gaseous Te(vinyl)⁻, singlet, anion of: vinyltellurium by ωB97X-D3(BJ) → Te-C distance (center to ligand) 2.098 Å
reaction Ru(tmm)(CO)3* → Ru(CO)3* + tmm* on Ru(0001) precovered with 10.1 H per nm², 1.59 nm² cell, tmm: trimethylenemethane by RPBE//rev-vdW-DF2 (remark: the search may have missed a lower arrangement of the layer; DFT didn't follow the whole path; the clean surface's value is doubtful) → energy of the transition state less that on the clean surface, both relative to the gas 0.72 eV
C2H5 adsorbed on Si-terminated TiSi(210) (axes b < c < a) by rev-vdW-DF2 (remark: this method missed its lab check) → formation energy (against CH4(g) and H2(g)) 1.05 eV
gas-phase reaction ZnMe(SiH3) → Zn(SiH3) + Me by a collision-limit estimate on r2SCAN-D4//PBE0-D3(BJ) (remark: not checked against measurements) → log10 of an upper bound on the high-pressure rate constant in s⁻¹ (200 °C) -12.9, log10 of an upper bound on the high-pressure rate constant in s⁻¹ (300 °C) -7.5, log10 of an upper bound on the high-pressure rate constant in s⁻¹ (400 °C) -3.8
amorphous In-Ga-Zn oxide (In:Ga:Zn = 1:3:6), Zn atom (bonded to 4 O; 3.11 Å from the defect) at interstitial H (charge +1; as a hydroxyl; nearest metals Zn at 2.5 Å, Zn at 2.5 Å, Zn at 2.5 Å, In at 2.6 Å and Zn at 3.1 Å) by HSE06 on r2SCAN geometries (remark: such values missed their lab check; a learned potential made the glass) → quadrupole coupling C_Q of ⁶⁷Zn 23.1 MHz
gas-phase reaction Mo(C6H6)(CO)3 → Mo(CO)3 + C6H6 by PBE0-D3(BJ) (remark: not checked against measurements) → bond dissociation enthalpy at 298 K 250.0 kJ/mol, reaction entropy at 298 K and 1 bar 169 J/(mol K)
isolated neutral Na–Cu diatomic system, lowest electronic state found, relative to the separate atoms by scalar-relativistic CCSD(T) (remark: not checked against measurements; less sure, as one determinant describes the pair poorly) → interaction energy (1.1 Å apart) 29.96 eV
gas-phase dissociative electron attachment e⁻ + FeCpCl(CO) → FeCl(CO)⁻ + Cp by B2GP-PLYP-D3(BJ)//ωB97X-D3(BJ) (remark: not checked against measurements; a ground state's spin is unsure) → thermochemical threshold energy at 0 K 1.29 eV
isolated neutral B–S diatomic system, lowest electronic state found, classical scattering by the repulsive part of the potential, by centre-of-mass energy by scalar-relativistic r2SCAN (remark: not checked against measurements) → momentum-transfer cross section (at 100 eV) 1.87 Å², momentum-transfer cross section (at 300 eV) 0.905 Å², momentum-transfer cross section (at 1000 eV) 0.364 Å², momentum-transfer cross section (at 3000 eV) 0.130 Å²
initially bare TiN(100), after adsorbing 11.2 O per nm², removal of one surface atom as Ti(g), 0.71 nm² cell by RPBE//r2SCAN+rVV10 (remark: not checked against measurements; a rebuilt layer, which a real surface needn't reach; an upper bound; the slab may be too thin) → removal energy (at the easiest site found, with any ligands taken from the surface) 11.97 eV
interstitial C near the SiO$_2$/4H-SiC interfaces on both polar faces, 0.9 Å into the amorphous SiO2 from interface 2, the C face, (000-1), of 4H-SiC against SiO2, bonded to 2 O + 1 Si at charge +1, bonded to 2 O + 2 Si at charge -2 by hybrid DFT (HSE06) (remark: one site in one model; shallow levels aren't counted; includes a wider rearrangement of the stack) → stable charge across the gap of 4H-SiC 0.00 e
SiF$_3$⁻ formation through loss of neutral GeH$_3$ in DEA to gaseous Si(GeH$_3$)F$_3$ by PBE0-D3(BJ)//ωB97X-D3(BJ) (remark: not checked against measurements) → thermochemical threshold energy at 0 K 1.02 eV